Simulation summary

Q: What does DD-RSH-CAM give for interstitial Ar in rhombohedral LaAlO3 (R-3c)?
A: The shortest Ar–Al separation, defect charge +2 is 2.25 Å and the shortest Ar–O separation, defect charge 0 is 2.32 Å.